Computed values

| compound | symmetry | functional | density ρ [g/cc] | decomposition energy (negative if stable) [meV atom⁻¹] | atomization energy per atom [eV atom⁻¹] | total DOS at the Fermi energy [per eV per atom] |
|---|---|---|---|---|---|---|
| Rb3(CO3)2 | Pnnm | r2SCAN | 2.92 | 44 | 4.82 | 0.86 |